compound, space group, case, theory, substitutional energy [eV]
trigonal WMoSeTe3, #156, "Sb substituting for Te (site 3 of 3), 1 out of 12", rev-vdW-DF2, 1.14